First-principles data

When orthorhombic LaMg$_2$Pd$_2$ (space group Fmmm) is calculated with DFT-PBEsol, the near-Fermi-level density of states (DOS, window half-width ≈ 0.4 eV) is 0.523 states/eV per atom.
In the lab, unstrained MnPd (CuAuI type, P4/mmm) shows an ordered moment of 4.4 μB (for Mn, 298 K, neutron diffraction). We ran rSCAN on CuAu-I-type MnPd ([001] axis strained uniaxially by +2%) and found that its near-Fermi-level density of states (DOS, window half-width ≈ 0.4 eV) is 0.343 states/eV per atom and its largest on-site spin moment is 4.117 μ_B.
When monoclinic MgZr$_2$ (space group C2/m) is calculated with DFT-HSE06, the near-Fermi-level density of states (DOS, window half-width ≈ 0.4 eV) is 0.486 states/eV per atom.
When CoNi2 (space group Fmmm) is calculated with rMS-RPBEl, the near-Fermi-level density of states (DOS, window half-width ≈ 0.4 eV) is 0.910 states/eV per atom, the degree of spin polarisation around E$_F$ is -65.45 % and the largest on-site spin moment is 1.860 μ_B.